{"compound": "a-InGaZnO4 cooled at a rate of 3 × 10¹² K/s", "system": "interstitial H (charge 0; as H on metal; nearest metals Zn at 1.7 Å, Zn at 1.8 Å, Ga at 2.9 Å, Zn at 3.4 Å and Zn at 3.5 Å)", "method": "r²SCAN", "remark": "not checked against measurements; a learned potential made the glass; this form is never the stable one in HSE06", "rms width of the whole ESR spectrum from In, Ga and H hyperfine coupling [mT]": 17.6, "rms EPR linewidth ΔB_rms (whole pattern, In, Ga and H hyperfine structure, top-contributing nucleus left out) [mT]": 12.9, "normalized participation ratio of the spin density (~170-atom cell)": 0.045}
{"compound": "amorphous In-Ga-Zn oxide (In:Ga:Zn = 1:3:6)", "system": "O vacancy holding one H (charge 0; as H on metal; the missing O was bonded to 1 Ga and 3 Zn; nearest metals Ga at 1.8 Å, Zn at 2.0 Å, Zn at 2.0 Å, Zn at 2.6 Å and In at 3.3 Å)", "method": "LAK on r²SCAN geometries", "remark": "not checked against measurements; a learned potential made the glass; this form is never the stable one in HSE06", "rms width of the whole ESR spectrum from In, Ga and H hyperfine coupling [mT]": 91.2, "rms EPR linewidth ΔB_rms (whole pattern, In, Ga and H hyperfine structure, top-contributing nucleus left out) [mT]": 5.6, "normalized participation ratio of the spin density (~150-atom cell)": 0.042}
{"compound": "amorphous In-Ga-Zn-O (In:Ga:Zn = 1:4:1)", "system": "O vacancy holding one H (charge 0; as H on metal; the missing O was bonded to 2 Ga and 1 Zn; nearest metals Ga at 1.8 Å, Ga at 2.0 Å, Zn at 2.1 Å, Ga at 2.9 Å and Ga at 3.6 Å)", "method": "r²SCAN", "remark": "not checked against measurements; a learned potential made the glass; it may ionize in a larger cell; this form is never the stable one in HSE06", "rms width of the whole ESR spectrum from In, Ga and H hyperfine coupling [mT]": 153.6, "rms EPR linewidth ΔB_rms (whole pattern, In, Ga and H hyperfine structure, top-contributing nucleus left out) [mT]": 20.5, "normalized participation ratio of the spin density (~170-atom cell)": 0.024}
{"compound": "amorphous Ga2O3 (a-Ga2O3)", "system": "O vacancy (charge +1)", "method": "r²SCAN", "remark": "not checked against measurements; a learned potential made the glass; such forms are almost never the stable ones; some sites may ionize in a larger cell; some sites aren't minima in HSE06", "σ of the entire EPR pattern (In, Ga and H hfs), avg. of 35 sites [mT]": 110.6, "minimum standard deviation of the full EPR spectrum due to In, Ga and H hyperfine coupling among 35 sites [mT]": 55.1, "rms width of the whole ESR spectrum from In, Ga and H hyperfine splittings (largest of 35 sites) [mT]": 208.1, "1σ spread among 35 sites in the standard deviation of the whole electron spin resonance pattern due to indium, gallium and hydrogen hyperfine splittings [mT]": 37.7}